First-principles data

r²SCAN gives an In atom (bonded to 6 O; 3.91 Å from the defect) at interstitial H (charge -1; as H on metal; nearest metals In at 1.8 Å, Zn at 2.1 Å, In at 2.8 Å, Ga at 3.1 Å and Zn at 3.3 Å) in a-InGaZnO4 obtained at a quenching rate of 270 K ps⁻¹ (remark: such values missed their lab check, which had only other elements; a learned potential made the glass; usually not the lowest form at this charge; includes a lasting rearrangement of the glass) an indium-115 quadrupolar coupling C_Q of -237 MHz and an EFG tensor asymmetry of 0.41.